Computed values

AuPdPt (Pmma, #51) by r2SCAN -> calculated band gap 0.00 eV
Ag<sub>3</sub>F<sub>7</sub>Mg<sub>2</sub> (I4/mmm, #139) by r2SCAN -> calculated band gap 2.10 eV
Cl<sub>3</sub>Li<sub>4</sub>NbSe<sub>2</sub> (P6<sub>3</sub>/mmc, #194) by r2SCAN+rVV10 -> formation energy -1.77 eV/atom
InNi<sub>4</sub>Zr (F-43m, #216) by r2SCAN -> volume 13.5 Å³/atom
potassium-exchanged natrolite (K<sub>2</sub>Al<sub>2</sub>Si<sub>3</sub>O<sub>10</sub>·2H<sub>2</sub>O) by r2SCAN+rVV10 -> magnetic moment 0.00 μB/atom
FeIrKO<sub>6</sub>Sr (I-4, #82) by r2SCAN+U -> density 6.47 g/cm³, energy above competing phases 7 meV/atom
Na2Hg3O4 (C2/m) by r2SCAN -> formation energy -0.81 eV/atom
Cs2CaScBr6 (R3m) by r2SCAN+rVV10 -> volume 34.2 Å³/atom
FLiNb<sub>2</sub>O<sub>6</sub>Sr (I-4m2, #119) by r2SCAN -> bulk modulus 78 GPa
PPt<sub>4</sub>Rb (P4/n, #85), spin-unpolarized by r2SCAN -> volume 27.0 Å³/atom
GdO(OH) (Pmn21) by r2SCAN+rVV10 -> lead of parallel spins over the best other order -4.2 meV per magnetic atom
Sr2ScNbO6 (I4/m) by r2SCAN -> density 5.19 g/cm³, energy above competing phases -62 meV/atom, cohesive energy 6.53 eV/atom
RbCrTe (P4/nmm) by r2SCAN+rVV10 -> largest atomic moment 4.04 μB, magnetisation 0.00 T, lead of parallel spins over the best other order -270 meV per magnetic atom
Ag<sub>2</sub>Ni<sub>2</sub>O<sub>5</sub>Ti (Pm, #6) by r2SCAN+U -> formation energy -1.52 eV/atom
MnNTi<sub>3</sub> (Pm-3m, #221) by r2SCAN -> magnetic moment 0.50 μB/atom
lutetium hafnate (P-1, #2), spin-unpolarized by r2SCAN -> formation energy -3.79 eV/atom
CsO<sub>5</sub>V<sub>2</sub> (Pna2<sub>1</sub>, #33) by r2SCAN+U (remark: the magnetic order is undecided) -> magnetic moment 0.12 μB/atom
KNbO<sub>6</sub>PbTc (F-43m, #216) by HSE06 -> volume 12.6 Å³/atom
BBaN<sub>3</sub>Sr<sub>2</sub> (P4/mmm, #123) by r2SCAN+rVV10 -> density 4.61 g/cm³, energy above competing phases 63 meV/atom, cohesive energy 4.90 eV/atom
Ag<sub>2</sub>BaSiTe<sub>4</sub> (I-42m, #121) by HSE06 -> volume 32.4 Å³/atom
BiZr<sub>2</sub> (Pmmn, #59) by PBE -> density 9.02 g/cm³, energy above competing phases -11 meV/atom, cohesive energy 5.31 eV/atom, states at Fermi level 0.83 per eV per atom
β-MgAgSb (P4/nmm) by r2SCAN+rVV10 -> magnetic moment 0.00 μB/atom
nickel bismuthide (Ibam, #72) by r2SCAN+rVV10 -> volume 22.1 Å³/atom
B<sub>2</sub>CoIr<sub>5</sub>Sc<sub>2</sub> (P4/mbm, #127) by r2SCAN -> volume 13.2 Å³/atom